When a Cd_{In} center in In1 Pd1 Zr6 (Pm-3, #200) (1 out of 4) is calculated with HSE06, the energy of substitution is 0.81 eV.
When a slab model of the (110) surface of Ag1 Pd1 Sr2 (thickness of about 13 Å, with substitution of the outermost Ag by Li) is calculated with LDA (remark: doubtful), the density of states within about 0.2 eV of the Fermi energy is 0.560 states/eV per atom.
When a slab model of the (110) surface of Ca1 Ru1 Y2 (ca. 10 Å thick, in the ordered crystal's own setting, outermost Ca sites occupied by Mg) is calculated with PBEsol, the ⟨d_NN⟩ is 2.887 angstrom, the vertical distance between the top and bottom atoms is 7.251 angstrom and the substituent–host nearest-neighbor distance in the film is 3.227 angstrom.
When Rb substituting for Cs (site 1 of 2) in Cs3RhF6 (R-3) (1 in 9) is calculated with HSE06, the calculated largest gap near E_F is 4.705 eV and the calculated occupied-unoccupied gap is 4.705 eV.
When Hf2 N2 Se1(100) (Immm, #71) (t_film = 12.4 Å) is calculated with HISS, the calculated band gap is 1.56 eV.
We ran rVV10 on a W_{V}^0 center (5-fold site) in ordered WVS2.5Te1.5 (Pm, #6) (24-atom simulation cell) and found that its density of states within about 0.4 eV of the Fermi energy is 0.485 states/eV per atom.
When Al3 Co1 Cu1 Ni1(110) (P4mm, #99) (t_film = 8.1 Å) is calculated with r2SCAN (remark: doubtful), the work function Φ is 4.75 eV.
We ran r2SCAN on Ag1 In1 Se2(11-20) (R3m, #160) (t_film = 4.3 Å) and found that its surface energy is 0.20 J/m².
We ran r2SCAN on Au1 Bi2 Pd3 Sb6(0001) (R-3, #148) (t_film = 11.1 Å) and found that its ⟨d_NN⟩ is 2.716 angstrom, its extent of the slab's atomic coordinates along the surface normal is 10.93 angstrom and its min. internuclear distance is 2.644 angstrom.
We ran PET-OMat-S (machine-learned potential) on Mo3MnGa2C2 (P3m1) and found that its bulk modulus K is 163 GPa.
We ran HISS on Ba2 C1 I2 N2(010) (C2/m, #12) (t_film = 9.5 Å) and found that its calculated minimum direct band gap is 4.570 eV.
When Cl substituting for C in Zr3AlC2 MAX phase (P63/mmc) (1 in 12) is calculated with HSE06, the density of states within about 0.4 eV of the Fermi energy is 0.269 states/eV per atom.
When the (101) surface of CsIF (I4/mmm) (8.5 Å film) is calculated with r²SCAN+D3(BJ), the calculated minimum direct band gap is 2.187 eV.
When Ga8 Sn1(101) (I4/mmm, #139) (t_film = 8.0 Å) is calculated with LDA, the calculated band gap is 0.00 eV.
We ran HSE12 on a S_{P} center in ordered InP0.5Sb0.5 (P3m1, #156) (1 out of 9) and found that its density of states within about 0.4 eV of the Fermi energy is 0.099 states/eV per atom.
When a Ta_{Nb} center (site 2 of 3) in Ir7 Nb5 (Pmm2, #25) (doped with 10% tantalum) is calculated with PBEsol, the density of states within about 0.4 eV of the Fermi energy is 0.796 states/eV per atom.
When Ag2 Cu3 Ni1 Sn2 (Pm, #6) is calculated with r2SCAN, the density of states within about 0.4 eV of the Fermi energy is 0.355 states/eV per atom.
When Co3 Cu3 Ti2 (Fmmm, #69) is calculated with LDA, the density of states within about 0.4 eV of the Fermi energy is 0.534 states/eV per atom.
When an Au_{Zn} center (site 3 of 3) in Cu1 Pd3 Sr2 Zn4 (P-4m2, #115) (doped with 25% gold) is calculated with r2SCAN, the cell parameter a is 4.227 angstrom, the lattice constant c is 11.09 angstrom, the ⟨d⟩ from the doped site to its 5 NNs is 2.696 angstrom and the relative change in volume per atom is 1.875 %.
When a Mo_{Fe} center in delta-FeAl3Si2 (Pbcn, #60) (1 out of 4) is calculated with WC, the density of states within about 0.4 eV of the Fermi energy is 0.332 states/eV per atom.
When Rh6 Ta1 Ti9 (Cmmm, #65) (near configuration) is calculated with r2SCAN, the minimum Ta–Ta separation is 3.069 angstrom.
In the lab, bulk Au3Cu (ordered L1_2, Pm-3m) shows a band gap of 0 eV (metallic, no gap). When the (100) surface of Au3Cu (I4/mmm) (4.0 Å film) is calculated with HSE06, the calculated band gap is 0.00 eV.
We ran r2SCAN on a C_{Ge}^0 center (site 2 of 5) in C3 Ge5 Si5 Sn3 (Pm, #6) (32-atom simulation cell) and found that its average outward displacement of the defect's nearest neighbors is -0.318 angstrom and its max. displacement of host atoms is 0.425 angstrom.
When a neutral P vacancy (site 3 of 4) in CdAl4P4Se (R3m) (40-atom cell, from the pure elements) is calculated with r2SCAN, the formation enthalpy is 4.58 eV.
We ran HSE06+D3(BJ) on Pd4SeS7 (P3m1) and found that its density of states within about 0.4 eV of the Fermi energy is 0.229 states/eV per atom and its excess enthalpy over a mechanical mixture of P-3m1 PdSe2 and P-3m1 PdS2 is 2.672 meV/atom.
When a v_{Sr}^0 center (site 1 of 2) in Li1 O9 Ru2 Sr3 (P-3, #147) (45-atom supercell, referenced to the pure elements) is calculated with HSE06 (remark: doubtful: it includes the strain energy of another functional's geometry), the formation enthalpy is 7.02 eV.
We ran HSE06 on a Pt_{i}^0 center in Ni1 O6 Pt1 Sr3 (R-3c, #167) (44-atom supercell, referenced to the pure elements) (remark: doubtful: it includes the strain energy of another functional's geometry) and found that its formation enthalpy is 3.42 eV.
We ran PBEsol on a slab model of the (100) surface of Mg1 N2 Sn1 (~9 Å thick ({10-10} of the parent hexagonal lattice), outermost Sn replaced by Ge) and found that its ionization potential (IP) is 4.95 eV.
We ran r²SCAN+SOC on an Ir_{Sc}^0 center (next to 1 Cu, 4 Ir, 3 Mg and 6 Sc) in Cu1 Ir2 Mg1 Sc4 (R-3m, #166) (32-atom simulation cell) and found that its density of states within about 0.4 eV of the Fermi energy is 0.585 states/eV per atom.
We ran OFR2 on a v_{Zn}^0 center in Al3 La2 Zn2 (P2_1/m, #11) (28-atom simulation cell) and found that its density of states within about 0.4 eV of the Fermi energy is 0.679 states/eV per atom.
When Au1 Pd3 Sn1(001) (C2/c, #15) (t_film = 9.2 Å) is calculated with PBEsol, the density of states within about 0.2 eV of the Fermi energy is 0.486 states/eV per atom.
When C1 Cr1 Mo1 (P3m1, #156) is calculated with r2SCAN, the density of states within about 0.2 eV of the Fermi energy is 0.628 states/eV per atom and the average Fermi velocity is 4.415 10⁵ m/s.